Compound, Case, Functional, Remark, ΔQ (-3/-4) [amu^½ Å], Maximum displacement of any atom between the q = -3 and q = -4 geometries [Å]
monoclinic HfO2, "Os dopant on a Hf site, spin magnetic moments of 1 and 0 μB in charge states -3 and -4, respectively, metastable in charge state -3", DD-r2SCAN, one charge is never the lowest (negative U), 2.33, 0.14